Task: estimate the revTPSS result for BaAl₂HfO₆ (R3̄).
Answer: ΔEf -3.14 eV per atom

Q: What does r²SCAN give for Hg₅Mg₂S₇ (R3̄m)?
A: The ΔEf is -0.48 eV per atom.

Task: estimate the optB88-vdW result for Mo₃InO₉ (P6mm) (remark: doubtful: it includes the strain energy of another functional's geometry).
Answer: ΔEf -2.08 eV per atom

Q: What does vdW-DF2 give for Zr₂TiS₂Se₄ (P3m1) (remark: doubtful: it includes the strain energy of another functional's geometry)?
A: The ΔEf is -1.43 eV per atom.